Computed values

In4Bi3Sb (P-43m); r2SCAN; energy of mixing from InSb and InBi in the F-43m structure: 3.524 meV/atom